DFT results

We ran r2SCAN on SrSn2Se5 (#15) and found that its E_form is -0.86 eV per atom.
We ran r2SCAN on Mn4GaGe (P4/nmm) and found that its E_form is -0.17 eV per atom.
We ran r2SCAN on RbNaCoMnSe3 (#8) and found that its E_form is -0.96 eV per atom.
We ran r2SCAN on MnFeN2 (#115) and found that its E_form is -0.32 eV per atom.
We ran r2SCAN+rVV10 on AlSnAsO4 (#160) and found that its E_form is -1.82 eV per atom.
We ran r2SCAN on Hf2Ag3B3 (#63) and found that its E_form is -0.60 eV per atom.
When Sr2LaAlO5 (#5) (no spin) is calculated with r2SCAN+U, the E_form is -3.39 eV per atom.
We ran r2SCAN on WMoTe4 (P-6m2) and found that its E_form is -0.19 eV per atom.
We ran r2SCAN on Ba3Cu2Ga (P63/mcm) and found that its E_form is -0.18 eV per atom.
When AgZrO3 (I4/mmm) is calculated with r2SCAN, the E_form is -2.01 eV per atom.
We ran r2SCAN+rVV10 on ZrSe4 (P21) and found that its E_form is -0.98 eV per atom.
When LaYGa2O6 (#88) is calculated with r2SCAN, the E_form is -2.98 eV per atom.
When Cu2ZrO3 (#2) is calculated with r2SCAN, the E_form is -2.06 eV per atom.
When Mo3Ag2Si5 (#129) is calculated with r2SCAN, the E_form is -0.32 eV per atom.
When Sc4As2S3 (#5) is calculated with r2SCAN+rVV10, the E_form is -1.93 eV per atom.
We ran r2SCAN+rVV10 on BiIr2O7 (P4122) and found that its E_form is -0.89 eV per atom.